HSE06 fit to orders run on Magnéli phase trivanadium pentoxide (P2/c), transition: Curie finished: Curie-Weiss temperature by the fit to orders in HSE06 = 33 K [measured: Curie-Weiss temperature = -97 K (magnetic susceptibility)]
HSE06 fit to orders run on Cu3Co3Te2O12 (I213), transition: either finished: Curie-Weiss temperature by the fit to orders in HSE06 = -41 K
HSE06 fit to orders run on Magnéli phase tetravanadium heptoxide, transition: either finished: Curie-Weiss temperature by the fit to orders in HSE06 = 34 K [measured: Curie-Weiss temperature = -20 K (fit above the metal-insulator transition)]
HSE06 fit to orders run on Mn4SiO4(TeO3)Cl2 (P21/m), transition: either finished: Curie-Weiss temperature by the fit to orders in HSE06 = -152 K
HSE06 fit to orders run on Bi2Fe4O9 (Pbam), transition: Néel finished: Curie-Weiss temperature by the fit to orders in HSE06 = -870 K